## HfNi15Sn4 (P4/mmm)
r2SCAN meta-GGA results
ΔHf: -0.20 eV/atom

## PdCu4Ag (Cmmm)
r2SCAN meta-GGA results
ΔHf: -0.01 eV/atom

## PbAsF5 (No. 1)
r2SCAN meta-GGA results
ΔHf: -2.35 eV/atom

## BiFePaO6 (Cmm2)
r2SCAN+U results
ΔHf: -2.31 eV/atom

## LaNb2Ga4 intermetallic (No. 139)
r2SCAN meta-GGA results
ΔHf: -0.48 eV/atom

## Ni9Zn2Ga (P4/mmm)
r2SCAN meta-GGA results
ΔHf: -0.16 eV/atom

## Sr2Au3In4Bi intermetallic (No. 115)
r2SCAN meta-GGA results
ΔHf: -0.54 eV/atom

## ScTiCoIr (F-43m)
r2SCAN meta-GGA results
ΔHf: -0.73 eV/atom

## La2RhCuAs2O2 (No. 115)
r2SCAN meta-GGA results
ΔHf: -2.02 eV/atom

## Ti2FeNiIr2Ga2 (P-4m2)
r2SCAN meta-GGA results
ΔHf: -0.66 eV/atom

## La2Rh2Ga3 (C2/m)
r2SCAN meta-GGA results
ΔHf: -0.81 eV/atom

## triclinic BiNiO3
r2SCAN+U results
ΔHf: -1.19 eV/atom

## Sc5Ag (Cm)
r2SCAN meta-GGA results
ΔHf: -0.03 eV/atom

## La2CuAl3 intermetallic (No. 69)
r2SCAN meta-GGA results
ΔHf: -0.40 eV/atom

## Ca(SH)I (No. 186)
r2SCAN+rVV10 results
ΔHf: -1.36 eV/atom

## praseodymium rhodium boride PrRh3B2 (No. 191)
r2SCAN meta-GGA results
ΔHf: -0.70 eV/atom

## Ni2Cu3Zn2 intermetallic (No. 2)
r2SCAN meta-GGA results
ΔHf: -0.08 eV/atom

## TiGeVO6 (No. 102)
r2SCAN+U results
ΔHf: -2.55 eV/atom

## SrMgTiPt2 intermetallic (No. 119)
r2SCAN meta-GGA results
ΔHf: -0.82 eV/atom

## K2Rh2GeO6 (No. 12)
r2SCAN meta-GGA results
ΔHf: -1.49 eV/atom

## LuSI (Pmmn)
r2SCAN+rVV10 results
ΔHf: -2.00 eV/atom

## La3Ag3Bi4 intermetallic (No. 220)
r2SCAN+rVV10 results
ΔHf: -0.76 eV/atom

## rubidium silver manganese chloride RbAg2MnCl8 (No. 2)
r2SCAN+U+rVV10 results
ΔHf: -1.03 eV/atom

## Y12Co6Ag intermetallic (No. 204)
r2SCAN meta-GGA results
ΔHf: -0.08 eV/atom

## LiFe6Ge5 (R-3m)
r2SCAN meta-GGA results
ΔHf: -0.10 eV/atom

## Au8In3Sn (Cm)
r2SCAN meta-GGA results
ΔHf: -0.12 eV/atom

## Ca5MgIn6 intermetallic (No. 71)
r2SCAN meta-GGA results
ΔHf: -0.52 eV/atom

## potassium chromium titanium sulfide K2Cr2TiS6 (No. 12)
r2SCAN meta-GGA results
ΔHf: -1.37 eV/atom

## fluorite-type CuAl2 (Fm-3m)
r2SCAN meta-GGA results
ΔHf: -0.21 eV/atom
expt.: CuAl2 (θ, I4/mcm): formation enthalpy = -40.2 kJ/mol

## rubidium potassium gold sulfide Rb3KAu6S5 (No. 157)
r2SCAN+rVV10 results
ΔHf: -0.69 eV/atom

## thallium calcium tantalum sulfide Tl3Ca2TaS6 (No. 12)
r2SCAN+rVV10 results
ΔHf: -1.33 eV/atom

## NaSnF5 (C2/c)
r2SCAN meta-GGA results
ΔHf: -2.83 eV/atom